Relaxed structures from a DFT study of SiMe3(NHSiMe3) adsorbed on bare rutile TiO2(110)

They can include metastable forms and reference structures, such as a clean host or a free molecule. Learned potentials proposed many of the starting structures, and made any amorphous part.

A slab (C6H31NO78Si2Ti36), relaxed in r2SCAN+rVV10 with the first 54 atoms held:
154
Lattice="10.9719 0 0 3.3121 10.4601 0 0 0 34" pbc="T T F"
H 0.693 0.504 5
H 3.074 2.247 5
H 5.455 3.991 5
H 7.835 5.734 5
H 10.216 7.477 5
H 12.597 9.221 5
H 6.201 1.511 5.433
O 2.484 1.582 5.391
O 4.865 3.325 5.391
H 8.581 3.255 5.433
H 10.962 4.998 5.433
O 7.245 5.068 5.391
H 2.371 6.741 5.433
O 9.626 6.812 5.391
H 4.751 8.485 5.433
O 12.007 8.555 5.391
H 7.132 10.228 5.433
O 3.415 10.299 5.391
O 6.676 0.872 6.001
O 9.057 2.615 6.001
O 11.438 4.358 6.001
O 2.846 6.102 6.001
O 5.227 7.845 6.001
O 7.608 9.588 6.001
Ti 0 0 7.27
Ti 5.486 0 7.27
O 9.032 0.152 7.27
O 4.321 1.591 7.27
Ti 2.381 1.743 7.27
Ti 7.867 1.743 7.27
O 11.413 1.895 7.27
O 6.701 3.335 7.27
Ti 4.761 3.487 7.27
Ti 10.247 3.487 7.27
O 2.821 3.639 7.27
O 9.082 5.078 7.27
Ti 1.656 5.23 7.27
Ti 7.142 5.23 7.27
O 5.202 5.382 7.27
O 11.463 6.821 7.27
Ti 4.037 6.973 7.27
Ti 9.523 6.973 7.27
O 7.583 7.125 7.27
O 2.871 8.565 7.27
Ti 6.417 8.717 7.27
Ti 11.903 8.717 7.27
O 9.963 8.869 7.27
O 5.252 10.308 7.27
O 6.676 0.872 8.538
O 9.057 2.615 8.538
O 11.438 4.358 8.538
O 2.846 6.102 8.538
O 5.227 7.845 8.538
O 7.608 9.588 8.538
O 2.384 1.716 9.314
O 4.777 3.468 9.296
O 7.164 5.216 9.297
O 9.551 6.963 9.296
O 11.943 8.716 9.314
O 3.333 10.447 9.331
Ti 3.581 2.569 10.446
Ti 10.772 7.832 10.446
Ti 1.202 0.821 10.534
O 2.431 4.179 10.542
Ti 5.982 4.32 10.451
O 4.815 5.922 10.534
Ti 8.374 6.075 10.451
O 7.196 7.664 10.533
O 9.577 9.411 10.542
Ti 13.153 9.576 10.535
O 8.642 0.697 10.555
O 4.739 1.026 10.559
O 11.02 2.439 10.558
O 7.12 2.773 10.551
O 9.502 4.516 10.552
O 11.886 6.259 10.559
O 3.296 7.999 10.574
O 5.672 9.74 10.573
Ti 6.704 0.843 10.667
Ti 9.085 2.588 10.675
Ti 11.465 4.331 10.671
Ti 2.875 6.074 10.669
Ti 5.258 7.811 10.672
Ti 7.635 9.56 10.666
O 2.401 1.747 11.85
O 4.781 3.492 11.82
O 7.156 5.224 11.834
O 9.528 6.962 11.821
O 11.911 8.703 11.851
O 3.324 10.456 11.904
O 6.706 0.857 12.518
O 9.067 2.608 12.525
O 11.455 4.34 12.522
O 2.881 6.073 12.52
O 5.268 7.801 12.524
O 7.629 9.553 12.515
Ti 4.784 3.471 13.605
Ti 7.16 5.218 13.625
Ti 9.536 6.965 13.606
Ti 2.408 1.728 13.656
Ti 11.938 8.677 13.657
Ti 0.006 0.008 13.808
O 4.347 1.62 13.876
O 11.463 1.858 13.932
O 2.892 3.603 13.928
O 11.435 6.816 13.901
O 2.862 8.566 13.905
O 9.985 8.803 13.906
O 5.263 10.333 13.913
O 9.064 0.091 13.952
Ti 7.878 1.734 13.989
O 6.696 3.361 13.957
Ti 10.255 3.488 13.991
O 9.067 5.101 13.957
Ti 1.678 5.204 13.985
O 5.258 5.332 13.974
Ti 4.064 6.943 13.983
O 7.623 7.067 13.974
Ti 6.44 8.699 13.98
Ti 8.827 10.437 13.973
O 6.697 0.84 15.064
O 9.082 2.593 15.064
O 11.47 4.331 15.07
O 2.852 6.103 15.065
O 5.215 7.872 15.073
O 7.617 9.594 15.059
H 3.153 1.137 15.765
H 11.265 9.185 15.786
H 1.847 2.441 15.894
H 12.485 7.805 15.909
H 3.944 9.271 16.14
C 2.475 1.707 16.407
C 11.924 8.588 16.426
N 3.502 10.16 16.411
H 8.886 1.608 17.131
H 3.129 2.287 17.065
H 11.243 8.066 17.104
H 6.363 9.118 17.301
Si 1.443 0.523 17.404
Si 13.026 9.741 17.386
H 7.652 0.529 17.749
C 8.711 0.787 17.828
C 5.902 9.694 18.107
H 11.044 2.384 18.314
H 3.064 7.837 18.609
C 0.696 1.596 18.739
H 6.709 10.181 18.663
H 8.899 1.144 18.84
H 5.401 8.999 18.781
C 13.526 8.759 18.902
H 1.538 2.084 19.241
H 12.619 8.471 19.441
H 11.093 1.074 19.501
H 3.196 9.291 19.604

A slab (C6H31NO78Si2Ti36), relaxed in r2SCAN+rVV10 with the first 54 atoms held:
154
Lattice="10.9719 0 0 3.3121 10.4601 0 0 0 34" pbc="T T F"
H 0.693 0.504 5
H 3.074 2.247 5
H 5.455 3.991 5
H 7.835 5.734 5
H 10.216 7.477 5
H 12.597 9.221 5
H 6.201 1.511 5.433
O 2.484 1.582 5.391
O 4.865 3.325 5.391
H 8.581 3.255 5.433
H 10.962 4.998 5.433
O 7.245 5.068 5.391
H 2.371 6.741 5.433
O 9.626 6.812 5.391
H 4.751 8.485 5.433
O 12.007 8.555 5.391
H 7.132 10.228 5.433
O 3.415 10.299 5.391
O 6.676 0.872 6.001
O 9.057 2.615 6.001
O 11.438 4.358 6.001
O 2.846 6.102 6.001
O 5.227 7.845 6.001
O 7.608 9.588 6.001
Ti 0 0 7.27
Ti 5.486 0 7.27
O 9.032 0.152 7.27
O 4.321 1.591 7.27
Ti 2.381 1.743 7.27
Ti 7.867 1.743 7.27
O 11.413 1.895 7.27
O 6.701 3.335 7.27
Ti 4.761 3.487 7.27
Ti 10.247 3.487 7.27
O 2.821 3.639 7.27
O 9.082 5.078 7.27
Ti 1.656 5.23 7.27
Ti 7.142 5.23 7.27
O 5.202 5.382 7.27
O 11.463 6.821 7.27
Ti 4.037 6.973 7.27
Ti 9.523 6.973 7.27
O 7.583 7.125 7.27
O 2.871 8.565 7.27
Ti 6.417 8.717 7.27
Ti 11.903 8.717 7.27
O 9.963 8.869 7.27
O 5.252 10.308 7.27
O 6.676 0.872 8.538
O 9.057 2.615 8.538
O 11.438 4.358 8.538
O 2.846 6.102 8.538
O 5.227 7.845 8.538
O 7.608 9.588 8.538
O 2.403 1.729 9.296
O 4.789 3.477 9.295
O 7.182 5.23 9.313
O 9.544 6.959 9.331
O 11.907 8.689 9.314
O 3.329 10.441 9.296
Ti 6.01 4.347 10.445
Ti 13.107 9.537 10.446
O 8.642 0.692 10.541
Ti 1.219 0.836 10.451
O 11.026 2.434 10.532
Ti 3.616 2.584 10.451
O 2.434 4.178 10.534
O 4.815 5.925 10.541
Ti 8.396 6.086 10.536
Ti 10.722 7.797 10.535
O 4.74 1.03 10.551
O 7.124 2.772 10.559
O 9.507 4.513 10.573
O 11.884 6.253 10.575
O 7.192 7.671 10.557
O 3.29 7.999 10.559
O 9.572 9.412 10.554
O 5.671 9.746 10.553
Ti 6.707 0.842 10.666
Ti 9.086 2.586 10.665
Ti 11.471 4.326 10.671
Ti 2.874 6.071 10.669
Ti 5.256 7.816 10.671
Ti 7.634 9.559 10.674
O 0.022 0.001 11.82
O 2.395 1.737 11.834
O 4.763 3.479 11.82
O 7.145 5.222 11.85
O 11.927 8.715 11.85
O 9.536 6.971 11.904
O 6.691 0.846 12.517
O 9.095 2.591 12.515
O 11.478 4.312 12.524
O 2.874 6.067 12.52
O 5.25 7.829 12.522
O 7.622 9.583 12.524
Ti 2.4 1.729 13.624
Ti 4.781 3.469 13.604
Ti 3.328 10.453 13.605
Ti 7.162 5.206 13.656
Ti 11.943 8.68 13.655
Ti 9.524 6.979 13.812
O 9.1 0.12 13.905
O 6.677 3.326 13.874
O 9.067 5.082 13.912
O 5.228 5.312 13.928
O 11.476 6.839 13.905
O 7.615 7.073 13.935
O 2.896 8.598 13.901
O 4.309 1.613 13.956
Ti 7.892 1.717 13.972
O 11.468 1.847 13.974
Ti 10.27 3.467 13.979
O 2.864 3.578 13.974
Ti 1.689 5.203 13.982
Ti 4.067 6.952 13.985
Ti 6.426 8.718 13.991
O 10.023 8.828 13.952
O 5.247 10.336 13.956
Ti 8.816 10.455 13.987
O 6.712 0.85 15.063
O 9.061 2.616 15.059
O 11.427 4.387 15.073
O 2.854 6.105 15.065
O 5.255 7.814 15.07
O 7.632 9.566 15.063
H 7.505 4.311 15.761
H 11.66 9.478 15.782
H 6.649 5.945 15.898
H 12.614 7.903 15.916
H 10.485 6.024 16.136
C 7.167 5.126 16.406
N 9.765 6.71 16.402
C 12.03 8.673 16.427
H 6.424 4.673 17.068
H 12.727 9.17 17.108
H 8.612 9.438 17.132
H 9.905 3.668 17.287
Si 8.608 5.759 17.398
Si 10.597 7.967 17.382
H 10.009 10.308 17.734
C 9.454 9.37 17.821
C 9.503 4.282 18.097
H 7.239 7.62 18.31
H 12.112 6.437 18.611
H 8.805 3.66 18.663
C 7.807 6.79 18.735
H 10.325 4.556 18.759
H 9.067 9.299 18.837
C 11.38 7.197 18.901
H 7.092 6.13 19.236
H 11.921 7.979 19.442
H 8.476 7.184 19.497
H 10.68 6.74 19.599
